Crystal; Space group; Theory; Volume [Å³ per atom]
BaNi4O7; P63/m; r2SCAN+rVV10; 12.0